Calculated properties

r2SCAN+D3(BJ) gives monoclinic GaAl3Ge4Se4 in Pm a bulk modulus B_0 of 37 GPa.
PBEsol gives tetragonal Mo8W in I4/mmm an elastic stiffness coefficient c33 of 502.5 GPa, an elastic stiffness coefficient c44 of 112.0 GPa, a polycrystalline Poisson's ratio ν (Hill average) of 0.301, a polycrystalline longitudinal sound velocity of 6.346 km/s, a transverse sound velocity v_t of the polycrystalline aggregate of 3.386 km/s and a θ_D from elastic constants of 452.9 K.
PBEsol gives a palladium atom occupying a tantalum lattice site in monoclinic tantalum tetratelluride (TaTe4) in C2/c (site fraction 1/6) (remark: doubtful) a substitution energy of 1.70 eV.
rVV10 predicts that a two-dimensional (2D) nanosheet of triclinic H3CdSI3 in P1 (2 ML) has a cleavage energy E_cl of 0.22 J/m².
r2SCAN predicts that a rubidium atom occupying a cesium lattice site in monoclinic In2TlCsI4 in P2/m (site fraction 1/4) has a lattice parameter a of 8.794 Å, a b lattice parameter of 5.074 Å, a lattice constant c of 8.822 Å, a mean dopant–neighbour distance over the 6 closest atoms of 3.623 Å and a volume change per atom of -1.002 %.
HSE06 gives the (101) surface of Sc6C2Bi3 in I4/mmm (8.7 Å film) a calculated electronic band gap of 0.00 eV.
LDA gives a copper atom occupying a palladium lattice site in rhombohedral GaPd2RhSc4 in R-3m (site fraction 1/8) a mean density of states in a window of roughly ±0.4 eV centred on E_F of 0.653 states/eV per atom.
HISS predicts that the (110) facet of tetragonal GaPdNb in I4mm (film thickness 8.2 Å) has a work function Φ of 4.29 eV.
PBEsol gives tetragonal Rh4CoCr2V in I4/mmm (remark: doubtful) a net magnetization of 0.17 μB/atom.
PBEsol predicts that Cu4Al4S4TeSe3 in Pm has a ΔE_f of -0.60 eV atom⁻¹.
r2SCAN predicts that Ag4Cu in P4/mmm has a mean density of states in a window of roughly ±0.2 eV centred on E_F of 0.272 states/eV per atom.
OFR2 gives a germanium atom occupying a silicon lattice site (4-fold site) in rhombohedral NiIrSi4 in R-3m (site fraction 1/16) a mean density of states in a window of roughly ±0.4 eV centred on E_F of 0.250 states/eV per atom.
HSE06 predicts that In substituting for Zn in Cd3ZnSe3Te in Pm (1 in 4) has a substitution energy of 1.46 eV.
HSE06 gives the (0001) surface of MgNi3 in P63/mmc (6.2 Å film) (remark: doubtful) a work function Φ of 3.92 eV.
MACE-MPA-0 (machine-learned potential) gives cubic NiCu3Se4 in P-43m a ΔE_f of -0.15 eV atom⁻¹.
r2SCAN gives a neutral titanium vacancy (site 3 of 5) in trigonal Ti5WC4Si2 in P3m1 (48-atom host supercell, chemical potentials taken from the elemental phases) a formation enthalpy of 5.69 eV.